First-principles data

NiAgCu2 (space group P2/m), +2% biaxial strain in the (100) plane by PBEsol => volume 12.8 Å³/atom
Ba2MnO4 (space group I4/mmm) by r2SCAN => magnetic moment 0.00 μB/atom